Calculated properties

Formula, System, Functional, Remark, "Ga-H bond length, charge state +2 [Å]", Harmonic-approximation Ga-H stretch wavenumber ν̃ at q = +2 [cm-1], "Fundamental Ga-H stretch frequency (anharmonic), charge state +2 [cm-1]", Harmonic ω(Ga-D) at charge state +2 [cm-1], "Anharmonic Ga-D stretching frequency, charge state +2 [cm-1]"
(V_N + H) near the interface of polar-oriented GaN with overlying SiO₂, "in the GaN, 1.3 Å away from interface 1 with SiO₂, gallium face (0001)", r2SCAN meta-GGA, one site in one model; its depth differs with its charge; this method missed its lab check, 1.517, 2154, 2102, 1535, 1508